Calculated properties

monoclinic PdPt3GeSi3 in Pm, neutral Pt vacancy (next to 1 Ge, 2 Pd, 2 Pt and 5 Si), 32-atom cell, from the pure elements / GGA-PBEsol / ΔEf: 2.24 eV
hcp Al in P63/mmc, neutral Al interstitial, 72-atom cell, from the pure elements / CHGNet 0.3.0 (machine-learned potential) / ΔEf: 0.93 eV
orthorhombic Mo2ZrHfSi2 in Pmc21, neutral Hf vacancy, 24-atom cell, from the pure elements / r²SCAN / ΔEf: 4.15 eV
Li6O2ClBr in P4/mmm, neutral Br-on-Cl antisite, 40-atom cell, from the pure elements / WC (remark: doubtful: it includes the strain energy of another functional's geometry) / ΔEf: 0.48 eV